[PET-OMAD-S+D3(BJ) (machine-learned potential)] ordered In0.5Ga0.5Se0.5Te0.5, isolated sheet, bilayer, 180° twist, Se above a hollow site: interlayer binding energy of the bilayer = 0.516 J m-2
[SevenNet-l3i5 (machine-learned potential)] ordered K0.5Li0.5Ta0.5Nb0.5O3 (R3, rhombohedral), (1+1) SL (remark: doubtful): highest zone-center phonon frequency of the computed cell = 902.3 cm-1
[DFT (r2SCAN)] CoNiCu2 (P3m1, trigonal): magnetic moment = 0.62 μ_B/atom
[PBE+D3(BJ)] ordered In0.5Ga0.5S, isolated sheet (remark: doubtful): IP = 6.55 eV
[DFT (r2SCAN)] HfCrN2 (P-3m1, trigonal) (remark: doubtful: it includes the strain energy of another functional's geometry): ΔE_f = -1.16 eV/atom
[SevenNet-l3i5+D3(BJ) (machine-learned potential)] BiSbSe3, sheet, two layers, parallel, Se over a deeper Se: interlayer binding energy of the bilayer = 0.397 J m-2
[DFT (PBE)] InBSb2 (P-4m2): density of states within about 0.4 eV of the Fermi energy = 0.192 states/eV per atom
[SevenNet-0 (machine-learned potential)] ordered AlAs0.5P0.5 (R3m, rhombohedral), (2+2) SL: Debye temperature from elastic wave velocities = 407.1 K